[r2SCAN+rVV10] low-cristobalite SiO2(101) carrying 4.9 single (Q³) SiOH groups per 100 Å², reaction O-SiH3* + H → O-SiH2* + H2 (hydrogen abstraction by a radical; following O-H* + SiH3(NiPr2) → O-SiH3* + HNiPr2; the grafted Si is bonded to one O of the surface), 1.63 nm² surface cell: H-H distance at the transition state (a bond that the reaction forms) = 1.93 Å, TS bond length of the scissile Si-H bond = 1.49 Å
[r2SCAN+rVV10] AlMe2(OiPr) adsorbed on Si(100)-(2×1), with one OH and one H on each dimer, and every OH on the same side of the row, molecular adsorbate, areal density 0.85 nm⁻²: shortest bond from adsorbate Al to surface O = 1.94 Å, shortest O-H···O hydrogen bond length, from surface H to acceptor O = 1.63 Å, largest Δd(Al-O) on adsorption = 0.061 Å, largest Δd(Al-C) on adsorption = 0.021 Å
[PBEsol ΔSCF on r2SCAN+rVV10 geometries] amorphous InGaZnO4 with 6.9 OH groups/nm², F atom (in F6Mo; bonded to Mo, and to In of the surface; one of 2 alike) of reacted MoF6 (turned into F6MoO (with O from the slab, on In and Zn)), θ = 0.86 nm⁻² (remark: its lab check passed, but had no case like this; one small patch, and a learned potential made the glass; the surface is metastable, as it has a lower form; other products may be lower): BE(F 1s) relative to E_vac of the surface prior to adsorption (single-line experimental calibration) = 689.52 eV
[RPBE ΔSCF on r2SCAN+rVV10 geometries] pristine Ru(0001), C atom (bonded to 3 H and C) of intact adsorbed MeCHO, θ = 0.99 nm⁻² (remark: at best metastable, as a reacted form is lower): BE(C 1s) relative to the Fermi edge with single-line experimental calibration = 284.56 eV